Calculated properties

Calculations on Co1 Mn1 Sc1 (Imma, no. 74) with r2SCAN meta-GGA (remark: not the ground state) yield a magnetic moment of 0.82 μB/atom.

With PET-OMat-S (machine-learned potential), we obtain for ordered ZnS₀.₅Se₀.₅ (P3m1, no. 156) ((0001)-plane biaxial strain: +1%) a strain energy of 1.749 meV atom⁻¹ and an avg. in-plane stress (+ = tension) of 1.258 GPa.

With WC, we obtain for Al1 As1 In1 Sb1 (Pmm2, no. 25) (under 2 GPa pressure) an electronic DOS in a window of about ±0.2 eV centered on the Fermi energy of 0.387 states/eV per atom.

With revPBE, we obtain for As2 Mg1 Sn1 (P3m1, no. 156) (remark: without LO-TO splitting) a highest Γ-point phonon frequency of 313 cm-1.

Calculations on elpasolite Cs₂NaInF₆ with PW91 yield a νH of 0.268, an isotropic aggregate VP of 3.755 km/s, a transverse elastic wave velocity in the polycrystal of 2.115 km/s and a θD^el of 265.2 K.

With rev-vdW-DF2, we obtain for a two-dimensional crystal of Mo1 Se4 Zr1 a workfunction of 5.82 eV.

With MACE-MPA-0 (machine-learned potential), we obtain for Hf1 Mg2 O6 Ti1 (Pmm2, no. 25) an average volume per atom of 14.2 Å³ per atom.

Calculations on Cd1 Ge1 Mg1 O6 Sn1 (R3, no. 146) ((0001)-plane biaxial strain: +3%) with GLLB-SC yield an effective mass of electrons of 0.28 m₀.

Calculations on Ag6 Al1 F12 Ga1 (R3̄m, no. 166) with DFT (PBEsol) yield an effective mass of electrons of 0.50 m₀.

Calculations on Mo1 S2 Te2 W1 (P3m1, no. 156) ([11̄00], [112̄0] shear strain component = +6.75%) with DFT-LDA (remark: doubtful: the gap is so narrow that the bands may be crossed or inverted) yield a calculated bandgap energy of 0.07 eV.

Calculations on perovskite KZnF3 (Pm-3m) (-2% uniaxial strain along [001]) with rSCAN yield an effective mass of electrons of 0.46 m₀.

With DFT-LDA, we obtain for a two-dimensional crystal of Se1 Te1 Ti1 (uniaxial strain εxx = +2%, x ∥ shortest lattice vector) an electronic DOS in a window of about ±0.2 eV centered on the Fermi energy of 0.446 states/eV per atom, a strain energy of 2.273 meV atom⁻¹ and a uniaxial membrane stress (negative in compression) of 1.003 N/m.

Calculations on cubic ZrOS with DFT (PBEsol) yield an effective mass of electrons of 0.92 m₀.

Calculations on F6 Rb2 Te1 (Fm3̄m, no. 225) with PBE0@PBE yield a calculated bandgap energy of 6.14 eV.

Calculations on As2 Cr1 K1 O7 (C2, no. 5) ((001)-plane biaxial strain: -3%) with DFT (PBEsol) (remark: doubtful: the cells may differ in a second way, such as a distortion that only some of them made, so their differences needn't come from the stated change) yield a highest spin magnetic moment among all atomic sites of 2.755 μ_B, a strain energy of 5.776 meV atom⁻¹ and an avg. in-plane stress (+ = tension) of -1.465 GPa.

Calculations on Cr1 Mn1 Si2 (P2₁, no. 4) with DFT (PBE) yield a lattice constant a of 4.577 angstrom, a cell length b of 4.544 angstrom, a lattice parameter c of 4.585 angstrom, a D_calc of 5.680 g/cm³, a ⟨dNN⟩ of 2.307 angstrom and a ∠(a, c) of the conventional cell of 90.54 deg.